Calculated properties

At the GGA-PBEsol level, RhCo2 in P-3m1 shows an E_form of 0.09 eV atom⁻¹.